Simulation summary

Compound & Symmetry & Case & Functional & Remark & Result \\
\hline
Co5Pd4Ni3 & Cm & neutral Co-on-Pd antisite (next to 4 Co, 2 Ni and 6 Pd), 36-atom cell & r²SCAN & - & DOS within ~0.4 eV of E$_F$ 0.946 states/eV per atom; spin polarisation in the vicinity of the Fermi level -72.02 %; net spin magnetisation per cell 40.62 μB; largest local magnetic moment (spin contribution) 2.102 μB \\
AgMgBaGe$_2$ & I-4m2 & (100) face, 9.0 Å film & HISS+SOC & - & computed energy band gap 0.0 eV \\
ordered In$_{0.6}$Ga$_{0.4}$P$_{0.2}$Sb$_{0.8}$ & R3m & - & r²SCAN & - & DOS within ~0.4 eV of E$_F$ 0.078 states/eV per atom \\
KIrF6 & R-3m & (11-20) surface, 3.8 Å film & PBEsol & - & specific surface energy 0.1 J/m^2 \\
Al$_3$AsSb$_2$ & P6$_3$mc & neutral aluminum-on-arsenic antisite, 48-atom cell & r²SCAN+D4 & doubtful: the moment doesn't fit the electron count, so bands are partly filled on this k-mesh & computed maximum bandgap in the neighbourhood of the Fermi energy 0.291 eV; computed energy gap between occupied and unoccupied states 0.000 eV \\
Cu2SO5 & C2/m & Bi substituting for Cu (4-fold site), 12.5% Bi & HISS & doubtful & computed maximum bandgap in the neighbourhood of the Fermi energy 2.202 eV \\
Ga$_2$RhSc$_3$ & P4/mmm & (110) face, 9.3 Å film & vdW-DF3-opt1 & - & DOS within ~0.2 eV of E$_F$ 0.758 states/eV per atom \\
Y$_5$GeTe$_4$ & I4/m & - & r²SCAN+rVV10 & - & volume 28 Å3/atom \\
Ac$_2$CsF$_7$ & Cmmm & - & HSE06 & - & formation enthalpy -4.0 eV atom⁻¹ \\
Cs2PSe5 & P-1 & - & DD-PBE0 & - & computed maximum bandgap in the neighbourhood of the Fermi energy 2.932 eV; computed energy gap between occupied and unoccupied states 2.932 eV \\
ordered Mn$_5$Ge$_{1.5}$Si$_{1.5}$ & P-62m & neutral germanium-on-silicon antisite, 32-atom cell & r²SCAN & - & average outward movement of the atoms coordinating the defect site 0.034 Å; maximum change in position of a host atom 0.063 Å \\
ZrNi5B2 & Immm & (100) surface, 6.7 Å film & r²SCAN & - & DOS within ~0.2 eV of E$_F$ 0.551 states/eV per atom \\
ordered BaSe$_{0.5}$Te$_{0.5}$ & R-3m & - & r²SCAN+D3(BJ)-ATM & - & computed maximum bandgap in the neighbourhood of the Fermi energy 2.021 eV; computed energy gap between occupied and unoccupied states 2.021 eV \\
Cd3SSe2 & P3m1 & neutral Cd vacancy (site 6 of 6), 36-atom cell, from the pure elements & PBEsol & - & ΔE$_f$ 3.3 eV \\
CoRhTi$_4$ & P4/mmm & (110) face, 8.5 Å film & PBEsol & - & net magnetic moment μ 0.0 Bohr magnetons per atom \\
GaPt$_6$Cr & P4/mmm & zinc on the gallium site, 1 in 4 & PBEsol & - & substitutional energy 0.3 eV \\
YIr2GaSi & P4/nmm & Sc substituting for Y, 1 in 8 & PBEsol & - & substitutional energy 0.4 eV \\
WYO$_4$ & C2/c & (010) face, 5.5 Å film & SG4 & doubtful: the cell's symmetry or starting geometry may have kept it from a lower structure & work function φ 3.2 eV \\
ZrFe2Zn20 & Fd-3m & - & r²SCAN & - & volume 14 Å3/atom \\
Sn$_2$In$_3$Au$_3$ & Pmm2 & (110) face, 4.8 Å film & HSE06 & doubtful: it includes the strain energy of another functional's geometry & specific surface energy 0.4 J/m^2 \\
InPd$_2$Y$_2$ & P4/mbm & lithium on the palladium site, 1 in 12 & PBEsol & - & substitutional energy 1.6 eV \\
InMg$_2$LiSe$_4$ & Ama2 & - & PBEsol & - & formation enthalpy -1.0 eV atom⁻¹ \\
Al$_4$CoY$_2$Ge$_2$ & I4/mmm & - & SevenNet-0 (machine-learned potential) & - & volume 19 Å3/atom \\
AgAu$_2$Pd$_4$ & P1 & neutral hydrogen interstitial, 28-atom cell, from the pure elements & PET-OMAD-S (machine-learned potential) & - & ΔE$_f$ -0.2 eV \\